Simulation summary

homogeneous gas reaction of RhCl(CO) with N2O yielding RhOCl(CO) and N2 by transfer of an oxygen atom
functional: ωB97X-D3(BJ)
Rh Hirshfeld charge (first reactant): 0.40 e
length of the nitrogen–oxygen bond that reacts in the second reactant: 1.18 Å
N–O Mayer bond order in the second reactant (reacting bond): 1.74
Hirshfeld charge of the reacting N atom in the second reactant: 0.22 e

Si(100)-2×1 surface saturated with H–Si–Si–OH dimers, all oriented the same way within a row, Si atom (in SiH3; bonded to 3 H, and to Si of the surface) of reacted Si2H6 (split into SiH3 (on Si) and H4OSi (with OH from the slab, with no bond to the surface)), coverage 0.85 per nm²
functional: PBEsol ΔSCF on r²SCAN+rVV10 geometries
remark: its lab check passed, but had no case like this; other products may be lower
BE(Si 2p3/2) relative to E_vac of the surface prior to adsorption (single-line experimental calibration): 104.58 eV
Si 2p3/2 CLS relative to the substrate component: 0.87 eV

Ag in place of one Si atom 0.4 Å below the Si-terminated TaSi2(10-12) surface
functional: BEEF-vdW on rescaled rev-vdW-DF2 geometries
remark: the same calculation in rev-vdW-DF2 missed its lab check on pure metals
substitution energy E_sub (Ag on the Si site, elemental solid reference states): 1.02 eV
seg. energy (ref. like site at depth 4.2 Å, negative favors this site): -1.53 eV

zinc-blende Si0.5Ge0.5, silicon–germanium divacancy, an ordered alloy, charge -3, spin 1/2, about C1 symmetry, nucleus: Ge with 3 Si at 2.43 to 2.45 Å, 3.3 Å from the atom with the most spin
functional: r²SCAN on HSE06 geometries
remark: sensitive to the k-mesh
integrated spin magnetization in the atom's Voronoi volume: 0.024 electrons

monoclinic ZrO2, F at the O position, charge 0, spin 1/2, on the O site with 3 Zr at a mean 2.09 Å, about C1 symmetry, nucleus: F with 3 Zr at 2.19 to 2.28 Å and 1 O at 2.49 Å, part of the defect, 2.22 Å from the atom with the most spin
functional: PBEsol on HSE06 geometries
integrated spin magnetization in the atom's Voronoi volume: 0.009 electrons

bare Mo(110), Cl atom (bonded to 3 Mo of the surface) of the adsorbed product of the step BCl3 → BCl2* + Cl*, coverage 0.89 per nm²
functional: RPBE ΔSCF on r²SCAN+rVV10 geometries
remark: not checked against measurements; the product may have lower forms
BE(Cl 2p3/2) + Φ(adsorbate-free surface) − BE(Cl 2p3/2, Cl bonded to B in BCl3 gas): -2.90 eV

gaseous Ru(C4H6)(CO)2, name: (butadiene)dicarbonylruthenium
functional: r²SCAN-D4//ωB97X-D3(BJ)
remark: not checked against measurements
vertical IP: 8.17 eV
adiabatic IE: 7.31 eV
VEA: 1.05 eV
adiabatic EA: 1.43 eV
vertical detachment energy of the anion: 1.62 eV

wurtzite BeO in P6_3mc, S at the O position
functional: DD-RSH-CAM
remark: a further charge may be stable; the carriers may be the host's own; a charge may not be stable
most positive thermodynamically stable charge state: 4 e